Calculated properties

trigonal Cd2BaCTe (P3m1, trigonal), Br replacing Te (Br_Te), 1 of 6 replaced by GGA-PBE -> ΔE_sub -0.34 eV
trigonal GaScCu2O4 (P-3m1, trigonal), Zn replacing Ga (Zn_Ga), 1 of 4 replaced by vdW-DF-cx -> ΔE_sub 1.43 eV
monoclinic TiHfSi2 (P21/m, monoclinic), As replacing Si (As_Si) (next to 4 Hf, 2 Si and 3 Ti), 1 of 16 replaced by GGA-PBE -> ΔE_sub 0.48 eV
tetragonal Ga2InN3 (I-4m2, tetragonal), Ge replacing Ga (Ge_Ga), at a (001) biaxial strain of +2% (ordered structure's axes), site fraction 1/10 by GGA-PBEsol -> ΔE_sub 1.19 eV